GaSb, S$_\text{Sb}$, charge +1, atom: Sb with 4 Ga at 2.65 to 2.68 Å, 4.3 Å from the defect by r²SCAN ΔSCF (remark: such values missed their lab check, which had only other elements; one k-point can split like atoms by about 0.3 eV) -> core-level Sb 3d binding-energy shift (relative to the perfect crystal) 0.21 eV, initial-state part of the Sb 3d shift (relative to the perfect crystal) 0.22 eV, final-state (screening) part of the Sb 3d shift (relative to the perfect crystal) -0.01 eV